Calculated properties

We ran VASP (PBE) on Cu on Rh(100) (substrate temperature 300 K, deposition rate 0.01 ML/s) and found that its terrace barrier is 0.561 eV, its descent barrier is 0.402 eV, its log10 of the islands per cm² is 12.83, its seed left bare at 1 ML is 7.69 % and its atoms swapped into the seed is 0.0 %.